## In3Ga5As7Sb (space group Pm, No. 6)
LAK results
remark: doubtful: it includes the strain energy of another functional's geometry
ΔE_f: -0.38 eV/atom

## Mg2MnGa3 (space group R-3m, No. 166)
SevenNet-l3i5 (machine-learned potential) results
ΔE_f: -0.20 eV/atom

## MnPd6In (space group P4/mmm, No. 123)
MS-B86bl results
ΔE_f: -0.40 eV/atom

## Ag3NO3Se (space group R3c)
MACE-MPA-0 (machine-learned potential) results
ΔE_f: -0.15 eV/atom

## YRu (space group P6_3/mmc, No. 194)
PBEsol results
ΔE_f: -0.17 eV/atom

## CrCu4 (space group I4/m, No. 87)
SevenNet-l3i5 (machine-learned potential) results
ΔE_f: 0.16 eV/atom

## TiSn3S4Te4 (space group C2, No. 5)
SCAN results
remark: doubtful: it includes the strain energy of another functional's geometry
ΔE_f: -0.44 eV/atom

## Y2Co4Si3P (space group P4mm, No. 99)
mBEEF results
remark: doubtful: it includes the strain energy of another functional's geometry
ΔE_f: -0.85 eV/atom

## hexagonal CaH2, initialized in the P63/mmc phase
LDA results
ΔE_f: -0.70 eV/atom
experiment: CaH2 (Pnma): formation enthalpy = -181.5 kJ/mol (single crystal, 298 K)

## C6H8P2O4 (space group P21/c)
r2SCAN+D3(BJ) results
ΔE_f: -0.38 eV/atom

## MoRu2Ni (space group P4/mmm, No. 123)
RPA@r2SCAN results
ΔE_f: 0.02 eV/atom

## RuIrCo4 (space group C2/m, No. 12)
BEEF-vdW results
remark: doubtful: it includes the strain energy of another functional's geometry
ΔE_f: 0.45 eV/atom